First-principles data

We ran DFT-LDA on wurtzite GaN with Ge on 12.5% of the cation sites and compensating vacancies on 4.17% of the cation sites (stress-free, one quasi-random Ga40Ge6N48 cell, uniform polarization reversal through the layered hexagonal structure) (remark: not checked against measurements) and found that its switching barrier is 415.3 meV per formula unit, its energy of the reversed state relative to the start, with the dopants left in place is 8.4 meV per formula unit and its spontaneous polarization (half the charge switched along c) is 137.0 μC/cm².

We ran DFT (PBEsol) on Pca2₁ HfO2 with 6.25% Nd on cation sites, compensated by vacancies on 1.56% of O sites (zero stress, single Hf30Nd2O63 SQS, homogeneous polarization switching via Pbcm, O ions crossing the cation planes) (remark: not checked against measurements) and found that its switching barrier is 154.9 meV per formula unit, its energy of the reversed state relative to the start, with the dopants left in place is 4.4 meV per formula unit and its spontaneous polarization (half the charge switched along c) is 66.7 μC/cm².

We ran DFT (PBEsol) on wurtzite AlN with Sc on 33.3% of the cation sites ((0001) film at -3% biaxial strain, one quasi-random Al32Sc16N48 cell, lowest unconstrained path found for polarization reversal in 48 formula units) (remark: not checked against measurements) and found that its switching barrier is 69.0 meV per formula unit.

When Pca2₁ ZrO2 with 6.25% Gd on cation sites, compensated by vacancies on 1.56% of O sites ((111) thin film, in-plane biaxial strain +1%, one Zr30Gd2O63 quasirandom supercell, homogeneous ferroelectric switching with the path passing through the tetragonal polymorph) is calculated with r²SCAN+rVV10 (remark: not checked against measurements; the tetragonal structure is distorted), the switching barrier is 24.7 meV per formula unit, the energy of the reversed state relative to the start, with the dopants left in place is 12.3 meV per formula unit, the spontaneous polarization (half the charge switched along c) is 45.2 μC/cm² and the spontaneous polarization (normal to the film) is 25.9 μC/cm².

We ran DFT (PBEsol) on wurtzite AlN co-doped with Mg (16.7% of cation sites) and Ta (8.33% of cation sites) (biaxially strained (0%) (0001) film, single Al36Mg8Ta4N48 SQS, coherent polarization reversal through the layered hexagonal phase) (remark: not checked against measurements) and found that its switching barrier is 282.6 meV per formula unit, its energy of the reversed state relative to the start, with the dopants left in place is 6.4 meV per formula unit and its spontaneous polarization (half the charge switched along c) is 126.1 μC/cm².

We ran DFT-LDA on wz-Al0.75Sc0.25N with a cation-site La concentration of 8.33% ((0001) thin film, +3% epitaxial strain, one Al32Sc12La4N48 SQS supercell, lowest unconstrained path found for ferroelectric switching of 48 f.u.) (remark: not checked against measurements) and found that its switching barrier is 43.7 meV per formula unit.

We ran DFT-LDA on hexagonal wurtzite GaN with a cation-site Mg fraction of 4.17% and an anion-site O fraction of 4.17% (fully relaxed, one Ga46Mg2N46O2 SQS, lowest unconstrained polarization switching pathway found for 48 f.u.) (remark: not checked against measurements) and found that its switching barrier is 114.0 meV per formula unit.

We ran DFT (PBEsol) on Ce-alloyed polar Pca2₁ ZrO2 with Ce on 25% of cation sites (σ = 0, Zr24Ce8O64 SQS (one configuration), homogeneous P reversal through P4_2/nmc) (remark: not checked against measurements; the polar phase is strongly distorted) and found that its switching barrier is 1.2 meV per formula unit, its energy of the reversed state relative to the start, with the dopants left in place is -3.3 meV per formula unit and its spontaneous polarization (half the charge switched along c) is 34.2 μC/cm².

We ran DFT (r2SCAN) on Sc/Ta co-substituted Pca2₁ Hf0.5Zr0.5O2 (Sc on 3.12% of cation sites, Ta on 3.12% of cation sites) (fully relaxed at zero stress, one Hf15Zr15ScTaO64 special quasirandom structure, uniform switching path that exchanges the polar and spacer layers) (remark: not checked against measurements; another path to the same state is lower) and found that its switching barrier is 63.0 meV per formula unit.

We ran HSE06 on r²SCAN+rVV10 geometries on La,Ge-codoped polar orthorhombic (Pca2_1) ZrO2 with La on 6.25% and Ge on 3.12% of the cation sites and compensating vacancies on 1.56% of the O sites (zero stress, single Zr29La2GeO63 SQS, homogeneous polarization switching via Pbcm, O ions crossing the cation planes) (remark: not checked against measurements) and found that its switching barrier is 157.7 meV per formula unit.

When polar orthorhombic (Pca21) HfO2 with uncompensated vacancies on 1.56% of the O sites ((001) film at +2% biaxial strain, Hf32O63 cell, uniform polarization reversal with the polar and spacer layers swapping roles) is calculated with DFT (PBEsol) (remark: not checked against measurements), the switching barrier is 28.4 meV per formula unit, the energy of the reversed state relative to the start, with the dopants left in place is 9.3 meV per formula unit and the spontaneous polarization (half the charge switched along c) is 47.9 μC/cm².

When wz-GaN with a cation-site La concentration of 8.33% ((0001) thin film, -3% epitaxial strain, one Ga44La4N48 SQS supercell, lowest unconstrained path found for ferroelectric switching of 48 f.u.) is calculated with HSE06 on r²SCAN+rVV10 geometries (remark: not checked against measurements), the switching barrier is 83.2 meV per formula unit.